First-principles data

Zn5Ga in Cmmm by r2SCAN → imaginary dielectric function ε_2 (interband only) at 0.5 eV 132, imaginary dielectric function ε_2 (interband only) at 0.75 eV 54, imaginary dielectric function ε_2 (interband only) at 1 eV 20, imaginary dielectric function ε_2 (interband only) at 1.25 eV 11, imaginary dielectric function ε_2 (interband only) at 1.5 eV 6.9, imaginary dielectric function ε_2 (interband only) at 2 eV 6.3
ScHf2Pd9 in P4/mmm by r2SCAN → imaginary dielectric function ε_2 (interband only) at 3 eV 23, imaginary dielectric function ε_2 (interband only) at 5 eV 7.7
BaAu4Al in C2/m by r2SCAN → imaginary dielectric function ε_2 (interband only) at 3 eV 8.4, imaginary dielectric function ε_2 (interband only) at 5 eV 4.8
YPdPtIn in P-6m2 by r2SCAN → imaginary dielectric function ε_2 (interband only) at 0.5 eV 97, imaginary dielectric function ε_2 (interband only) at 0.75 eV 47, imaginary dielectric function ε_2 (interband only) at 1 eV 25, imaginary dielectric function ε_2 (interband only) at 1.25 eV 19, imaginary dielectric function ε_2 (interband only) at 1.5 eV 13, imaginary dielectric function ε_2 (interband only) at 2 eV 8.9
Sc5PtIn4 in P4/mmm by r2SCAN → imaginary dielectric function ε_2 (interband only) at 0.5 eV 46, imaginary dielectric function ε_2 (interband only) at 0.75 eV 29, imaginary dielectric function ε_2 (interband only) at 1 eV 27, imaginary dielectric function ε_2 (interband only) at 1.25 eV 19, imaginary dielectric function ε_2 (interband only) at 1.5 eV 16, imaginary dielectric function ε_2 (interband only) at 2 eV 15
Y2ScRhGa3Ge2 in Amm2 by r2SCAN → imaginary dielectric function ε_2 (interband only) at 0.5 eV 20, imaginary dielectric function ε_2 (interband only) at 0.75 eV 10, imaginary dielectric function ε_2 (interband only) at 1 eV 10, imaginary dielectric function ε_2 (interband only) at 1.25 eV 20, imaginary dielectric function ε_2 (interband only) at 1.5 eV 24, imaginary dielectric function ε_2 (interband only) at 2 eV 20
SrZn3Sb3 in R-3 by r²SCAN+rVV10 → imaginary dielectric function ε_2 (interband only) at 0.5 eV 21, imaginary dielectric function ε_2 (interband only) at 0.75 eV 17, imaginary dielectric function ε_2 (interband only) at 1 eV 13, imaginary dielectric function ε_2 (interband only) at 1.25 eV 6.5, imaginary dielectric function ε_2 (interband only) at 1.5 eV 3.9, imaginary dielectric function ε_2 (interband only) at 2 eV 3.8
MgCuZn in P-4m2 by r2SCAN → imaginary dielectric function ε_2 (interband only) at 0.5 eV 104, imaginary dielectric function ε_2 (interband only) at 0.75 eV 82, imaginary dielectric function ε_2 (interband only) at 1 eV 67, imaginary dielectric function ε_2 (interband only) at 1.25 eV 50, imaginary dielectric function ε_2 (interband only) at 1.5 eV 29, imaginary dielectric function ε_2 (interband only) at 2 eV 16
Y3Ag2Zn7 in R-3m by r2SCAN → imaginary dielectric function ε_2 (interband only) at 0.5 eV 119, imaginary dielectric function ε_2 (interband only) at 0.75 eV 68, imaginary dielectric function ε_2 (interband only) at 1 eV 34, imaginary dielectric function ε_2 (interband only) at 1.25 eV 22, imaginary dielectric function ε_2 (interband only) at 1.5 eV 14, imaginary dielectric function ε_2 (interband only) at 2 eV 7.3
LaCu2GaGe in P4/nmm by r2SCAN → imaginary dielectric function ε_2 (interband only) at 0.5 eV 64, imaginary dielectric function ε_2 (interband only) at 0.75 eV 31, imaginary dielectric function ε_2 (interband only) at 1 eV 23, imaginary dielectric function ε_2 (interband only) at 1.25 eV 16, imaginary dielectric function ε_2 (interband only) at 1.5 eV 13, imaginary dielectric function ε_2 (interband only) at 2 eV 14
Er2ReB6 in Pbam by r2SCAN → imaginary dielectric function ε_2 (interband only) at 0.5 eV 21, imaginary dielectric function ε_2 (interband only) at 0.75 eV 22, imaginary dielectric function ε_2 (interband only) at 1 eV 20, imaginary dielectric function ε_2 (interband only) at 1.25 eV 16, imaginary dielectric function ε_2 (interband only) at 1.5 eV 12, imaginary dielectric function ε_2 (interband only) at 2 eV 12
Y3NiPt2Sn3 in P-62m by r2SCAN → imaginary dielectric function ε_2 (interband only) at 3 eV 18, imaginary dielectric function ε_2 (interband only) at 5 eV 9.4
La3Ga8 in Immm by r2SCAN → imaginary dielectric function ε_2 (interband only) at 3 eV 18, imaginary dielectric function ε_2 (interband only) at 5 eV 8.3
Sc3Ge5 in Fdd2 by r2SCAN → imaginary dielectric function ε_2 (interband only) at 3 eV 18, imaginary dielectric function ε_2 (interband only) at 5 eV 11
Sr2CaZn4Ga3 in P-4m2 by r2SCAN → imaginary dielectric function ε_2 (interband only) at 3 eV 12, imaginary dielectric function ε_2 (interband only) at 5 eV 4.7
La2Rh3PtIn2 in P3m1 by r2SCAN → imaginary dielectric function ε_2 (interband only) at 0.5 eV 74, imaginary dielectric function ε_2 (interband only) at 0.75 eV 55, imaginary dielectric function ε_2 (interband only) at 1 eV 33, imaginary dielectric function ε_2 (interband only) at 1.25 eV 30, imaginary dielectric function ε_2 (interband only) at 1.5 eV 21, imaginary dielectric function ε_2 (interband only) at 2 eV 18